Simulation summary

tetragonal MnNiAg2 in #123, constrained to the MnNiZn2 lattice | r2SCAN+rVV10 | net magnetic moment: 1.01 μB/atom
tetragonal Fe2Co3Ni3 in #115, +2.25% (001) biaxial strain | PBE | net magnetic moment: 1.52 μB/atom